At the PBE level, P on the C site (PC) in Si7C (P-43m) (1/4 substitution) shows a lattice constant a of 5.249 Å, a mean distance from the doped site to its 4 nearest neighbours of 2.399 Å and a change in volume per atom of 3.168 %.
At the PBEsol level, GaCoHf (P-62m) shows a lattice constant a of 6.835 Å, a lattice constant c of 3.261 Å, a density of 11.60 g/cm³, a mean distance to the nearest neighbour of 2.530 Å and a mean distance from Co to its 9 nearest neighbours of 2.588 Å.
At the r2SCAN level, Se on the S site (SeS) in tin disulfide (SnS2) (I4_1/amd) (1/16 substitution) shows a lattice constant a of 7.403 Å, a lattice constant c of 10.46 Å, a mean distance from the doped site to its 3 nearest neighbours of 2.690 Å and a change in volume per atom of 0.967 %.
At the PBE level, stishovite (silica) shows a lattice constant a of 4.236 Å and a lattice constant c of 2.690 Å. Measurements on it find a = 4.179, c = 2.665 Å (stishovite, 298 K, X-ray diffraction).